At the DFT-PBEsol level, the (11-20) surface of Al2CTe (R3m) (12.7 Å film) shows a mean distance to the nearest neighbour of 2.106 Å, a distance between the film's outermost nuclei of 12.22 Å and a shortest distance between two atoms of 1.850 Å.